r2SCAN gives RhAsTe (P2₁3) (T/K = 600) a median heat-carrier MFP of 42 nm, a median group speed of heat-conducting phonon modes of 2.7 km/s and a median relaxation time of heat-carrying phonons of 14 ps.

In the lab, ZnSe (F-43m) shows a linear thermal expansion coefficient of 7.1 10⁻⁶/K (273 K) and a Grüneisen parameter of 0 (zincblende, low-temperature limit, from thermal expansion). r2SCAN predicts that sphalerite zinc(II) selenide has a direction-averaged coefficient of linear thermal expansion (CLTE) at room temperature of 7.9 ppm/°C, a mean coefficient of linear thermal expansion from 300 to 1000 K of 8.4 ppm/°C, a full-QHA average linear expansion coefficient α at room temperature of 8.2 ppm/°C, a mean Gruneisen coefficient γ(300 K) of 0.88, a thermal pressure coefficient at room temperature of 1.5 MPa/K and a relative volume increase due to zero-point motion of 0.41 % of volume.

r²SCAN+U predicts that Ti₄FeMgO₁₀ (Amm2) has a single-axis rms displacement u_rms (Mg, 298 K) of 0.073 angstrom, a single-axis rms displacement u_rms (Fe, 298 K) of 0.076 angstrom, a single-axis rms displacement u_rms (Ti, 298 K) of 0.065 angstrom and a single-axis rms displacement u_rms (O, 298 K) of 0.080 angstrom.

r2SCAN gives HgMgS₂ (P-4m2) an electron Fröhlich coupling constant of 0.989, a binding energy of the electron polaron of 26 meV, an electron polaron mass of 0.22 mₑ, a hole–LO-phonon Fröhlich coupling αh of 2.04, a hole polaron stabilization energy of 55 meV and a h⁺ polaron eff. mass of 1.4 mₑ.